Simulation summary

Calculations on the gas-phase dissociation C2F5I⁺ → C2F5 + I⁺ (parent molecule: pentafluoroiodoethane) with ωB97M-V//ωB97X-D3(BJ) (remark: not checked against measurements) yield a dissociation energy at 0 K of 2.38 eV.
With r²SCAN, we obtain for H at an interstitial site in baddeleyite-type HfO2 (lowest formation energy configuration for each q) (remark: not checked against measurements) a relaxation volume (charge +1, Fermi level at the valence band top) of -0.1 Å³, a relaxation volume (charge +1, Fermi level at the conduction band bottom) of 0.8 Å³, a slope of the formation energy with tensile biaxial strain in the (001) plane (charge +1, Fermi level at the valence band top) of -34 meV/% and a slope of the formation energy with tensile strain under uniaxial stress along [100] (charge +1, Fermi level at the valence band top) of 24 meV/%.
Calculations on an inhibitor layer of methoxytrimethylsilane (bound by SiMe3(OMe) + H* → SiC3H9* + CH4O) on amorphous SiO2 with 4.1 OH per nm² (1.45 nm² cell) with optB88-vdW//r2SCAN+rVV10 (remark: r2SCAN+rVV10 missed its lab check on layers' densities and losses; one patch of a glass that a learned potential made; the slab has a lower form; this layer may not form) yield a saturation coverage (until sites run out or further molecules gain over 0.5 eV less than the first) of 2.8 molecules per nm².
With transition-state theory on r2SCAN+rVV10 (no better than guessing on published processes), we obtain for the initial uptake of (1,3-cyclohexadiene)(p-cymene)ruthenium with no inhibitor on bare W(110) surface relative to amorphous SiO2 with 4.1 OH nm⁻² (precursor gas at 10 Pa) (remark: this method missed its lab check on sticking probabilities; first steps on ideal surfaces, not a film's selectivity; one patch of a glass that a learned potential made; the limits are for a further step that takes 1 s or no time; the slab has a lower form; this approach missed its lab check on selectivity; uptake on SiO2 may be too low; uptake on W(110) may be too high) a lower limit of log10 of the uptake rate on W(110) over that on SiO2 (150 °C) of 1.3, a lower limit of log10 of the uptake rate on W(110) over that on SiO2 (250 °C) of 2.3, a lower limit of log10 of the uptake rate on W(110) over that on SiO2 (350 °C) of 3.1, a upper limit of log10 of the uptake rate on W(110) over that on SiO2 (150 °C) of 7.1, a upper limit of log10 of the uptake rate on W(110) over that on SiO2 (250 °C) of 9.6 and a upper limit of log10 of the uptake rate on W(110) over that on SiO2 (350 °C) of 11.3.
Calculations on substitutional Pt adjacent to substitutional Sn in Si (spin magnetic moments of 0 and 1 μB in charge states 0 and -1, respectively) with DD-r2SCAN (remark: the spin is unsure; such values missed their lab check) yield a relaxation energy (charge 0, from the geometry of charge -1) of 0.11 eV, a Huang Rhys factor (charge 0, from the geometry of charge -1) of 6.4, an effective phonon energy (charge 0, along the 0/-1 configuration coordinate) of 18 meV, a relaxation energy (charge -1, from the geometry of charge 0) of 0.11 eV, a Huang Rhys factor (charge -1, from the geometry of charge 0) of 6.2 and an effective phonon energy (charge -1, along the 0/-1 configuration coordinate) of 17 meV.
Calculations on the reaction [C11H19O2]* + Hf(NMe2)4 → NMe2* + [C11H19O2]Hf(NMe2)3 (Hf(NMe2)4 = tetrakis(dimethylamido)hafnium) at a full inhibitor layer of 2,2,6,6-tetramethyl-3,5-heptanedione (enol) (bound by Hthd + NH2* → C11H19O2* + NH3; 1.7 per nm²) on amorphous Si3N4 with 4.3×10¹⁴ cm⁻² NH2 and 4.3×10¹⁴ cm⁻² NH (supercell area 1.16 nm², p_gas = 10 Pa) with transition-state theory on HSE06-D3(BJ)//r2SCAN+rVV10 (remark: not checked against measurements; from a constrained structure, not a true saddle; its edge-sharing tetrahedra may be unusually reactive; one patch of a glass that a learned potential made; the final products' energy is unknown; the slab has a lower form; with estimated vibrations) yield a log10 of the net rate per site in s⁻¹, ignoring competing reactions (150 °C) of -86.0, a log10 of the net rate per site in s⁻¹, ignoring competing reactions (250 °C) of -70.8 and a log10 of the net rate per site in s⁻¹, ignoring competing reactions (350 °C) of -60.5.
With LAK, we obtain for orthorhombic Ge4 La3 Li4 (Immm) (crystal structure from r²SCAN, cell edges a, b, c in order of increasing length) a ballistic conductance per area (across the (001) plane) of 0.173 ×10¹⁵ S/m², a ballistic conductance per area (across the (100) plane) of 0.266 ×10¹⁵ S/m², a ballistic conductance per area (across the (010) plane) of 0.127 ×10¹⁵ S/m², a ballistic conductance per area (across the (110) plane) of 0.242 ×10¹⁵ S/m², a ballistic conductance per area (across the (101) plane) of 0.263 ×10¹⁵ S/m² and a ballistic conductance per area (across the (011) plane) of 0.156 ×10¹⁵ S/m².
Calculations on a free-standing (0001) film of 10 cation layers cut from layered hexagonal (P63/mmc) GaN (indices defined for lattice constants 3.3, 3.3, 4.7 Å, nothing adsorbed) with r2SCAN+rVV10 (remark: this method missed its lab check) yield a change from the bulk in the spacing between cation layers 1 and 2 (counted from the surface, mean of both faces) of -4.0 %, a change from the bulk in the spacing between cation layers 2 and 3 (counted from the surface, mean of both faces) of 0.7 %, a change from the bulk in the spacing between cation layers 3 and 4 (counted from the surface, mean of both faces) of -0.3 %, a change from the bulk in the spacing between cation layers 4 and 5 (counted from the surface, mean of both faces) of 0.1 % and a change from the bulk in the spacing between cation layers 5 and 6 (counted from the surface, mean of both faces) of 0.1 %.